Computed values

Na23Nb8O32 [Cm], (010) surface, on: anion by r²SCAN -> E$_{ads}$(H) on an anion -2.78 eV